{"formula": "hafnium tantalum germanide Hf2TaGe2", "sg": "P4/mbm", "case": "neutral Ta vacancy, supercell of 30 atoms", "xc": "DFT-LDA", "density of states within about 0.4 eV of the Fermi level [states/eV per atom]": 0.490}
{"formula": "intermetallic TaMo11Ir4", "sg": "Immm", "case": "near configuration", "xc": "DFT (r2SCAN)", "density of states within about 0.4 eV of the Fermi level [states/eV per atom]": 0.997, "interaction energy of the pair (negative for attraction) [eV]": 0.194}
{"formula": "LaRhPF", "sg": "P4/nmm", "case": "neutral F vacancy, 32-atom cell", "xc": "hybrid DFT (HSE06)", "density of states within about 0.4 eV of the Fermi level [states/eV per atom]": 0.338}
{"formula": "Ag3GeS4", "sg": "I-42m", "case": "Se replacing S, substitution level 1/16", "xc": "hybrid DFT (HSE06)", "density of states within about 0.4 eV of the Fermi level [states/eV per atom]": 0.496}
{"formula": "CaLaAg4Si4", "sg": "P4/mmm", "case": "Sb substituting for Si (site 1 of 2), 1 in 16", "xc": "DFT-LDA", "density of states within about 0.4 eV of the Fermi level [states/eV per atom]": 0.261}
{"formula": "potassium hafnium niobium oxide K2HfNbO6", "sg": "Fm-3m", "xc": "DFT (PBEsol)", "density of states within about 0.4 eV of the Fermi level [states/eV per atom]": 0.487}
{"formula": "Y2SbTe", "sg": "P4/mmm", "case": "As replacing Sb, substitution level 1/8", "xc": "BEEF-vdW", "remark": "doubtful", "density of states within about 0.4 eV of the Fermi level [states/eV per atom]": 0.389}
{"formula": "intermetallic TaVMo", "sg": "Imma", "xc": "r²SCAN+SOC", "density of states within about 0.4 eV of the Fermi level [states/eV per atom]": 0.524, "energy of mixing from TaV2 and TaMo2 in the Fd-3m structure [meV/atom]": -104.5}
{"formula": "2H-TaSe2", "sg": "P63/mmc", "case": "Sr replacing Ta, substitution level 1/8", "xc": "HSE06+D3(BJ)", "remark": "doubtful: the cells may differ in a second way, such as a distortion that only some of them made, so their differences needn't come from the stated change", "density of states within about 0.4 eV of the Fermi level [states/eV per atom]": 0.427}
{"formula": "intermetallic Ir2CoNiAl4", "sg": "P4/mmm", "case": "Fe replacing Ni, substitution level 1/4", "xc": "DFT-LDA", "density of states within about 0.4 eV of the Fermi level [states/eV per atom]": 0.426, "net spin moment of the cell [μB]": 0.003, "largest spin moment on one atom [μB]": 0.002}
{"formula": "intermetallic Ni3CuAl4", "sg": "Pmmm", "case": "Au replacing Cu, substitution level 1/4", "xc": "BLYP", "density of states within about 0.4 eV of the Fermi level [states/eV per atom]": 0.331}
{"formula": "intermetallic HfCo5", "sg": "F-43m", "xc": "DFT-LDA", "density of states within about 0.4 eV of the Fermi level [states/eV per atom]": 1.381, "spin polarisation near the Fermi level [%]": -66.85, "largest spin moment on one atom [μB]": 1.641}
{"formula": "TaSn2", "sg": "I4/mcm", "xc": "SOGGA", "density of states within about 0.4 eV of the Fermi level [states/eV per atom]": 0.561}
{"formula": "AuAg3", "sg": "C2/m", "case": "neutral Ag vacancy (next to 8 Ag and 4 Au), 36-atom cell", "xc": "r²SCAN+SOC", "density of states within about 0.4 eV of the Fermi level [states/eV per atom]": 0.262}
{"formula": "Ti4SnC2Se", "sg": "P-6m2", "case": "neutral Ti on the Sn site, supercell of 32 atoms", "xc": "DFT (PBEsol)", "density of states within about 0.4 eV of the Fermi level [states/eV per atom]": 0.528}
{"formula": "titanium niobium germanide Ti3Nb3Ge4", "sg": "Amm2", "xc": "DFT (r2SCAN)", "density of states within about 0.4 eV of the Fermi level [states/eV per atom]": 0.410}